DFT results

r2SCAN+rVV10 predicts that Hf on B's site in h-BN (P63/mmc) (remark: the spin is unsure) has a number of unpaired electrons in the +1 charge state of 0.0, a number of unpaired electrons in the 0 charge state of 1, a number of unpaired electrons in the -1 charge state of 2, a Hf site-projected magnetic moment inside the PAW augmentation sphere, defect charge 0 of 0.32 μB and a Hf site-projected magnetic moment inside the PAW augmentation sphere, defect charge -1 of 0.63 μB.
DFT-r2SCAN gives a Ga atom (neighbours O at 1.83, 1.84 and 1.91 Å; H at 1.55 Å; nearest metal Zn at 3.05 Å; 1.55 Å from the defect) at an O vacancy holding two H (charge 0; as two H on metals; the missing O was bonded to 3 Ga; nearest metals Ga at 1.9 Å, Ga at 2.0 Å, Ga at 2.4 Å, Ga at 3.3 Å and Ga at 3.4 Å) in amorphous Ga-Zn oxide (Ga:Zn = 2:1) (remark: not checked against measurements; a learned potential made the glass; with the core hole its sign may differ) a Ga 1s binding energy shift in the initial-state approximation, relative to the Ga mean in the pristine film of 0.18 eV and an initial-state ΔBE(Ga 1s) vs. the same atom without the defect of -0.25 eV.
harmonic transition-state theory on rev-vdW-DF2 gives the reaction RhCl3* + H* → RhCl2* + HCl* on Al/Rh-terminated RhAl(110) (remark: this method missed its lab check on barriers; only an estimate, as no saddle converged) a log10 of the forward reaction rate per site in s⁻¹ at unit coverages and 200 °C of 5.7, a log10 of the forward reaction rate per site in s⁻¹ at unit coverages and 300 °C of 7.0, a log10 of the forward reaction rate per site in s⁻¹ at unit coverages and 400 °C of 8.0 and a log10 of the site-normalized backward rate constant in s⁻¹ at unit coverages, 300 °C of 11.0.
transition-state theory on rev-vdW-DF2//r2SCAN+rVV10 gives the reaction O-H* + MoOCl4 → O-MoOCl3* + HCl at a full inhibitor layer of ethanol (bound by EtOH + OH* → C2H5O* + H2O; 5.4 per nm²), less one molecule per cell, on non-crystalline Al$_2$O$_3$ with 7.2 surface OH groups per square nanometer (lateral cell area 1.11 nm², under 10 Pa of gas) (remark: not checked against measurements; from a constrained structure, not a true saddle; one patch of a glass that a learned potential made; the slab has a lower form; with estimated vibrations) a log10 of the rate constant from the adsorbed state in s⁻¹ at 400 °C of -1.9.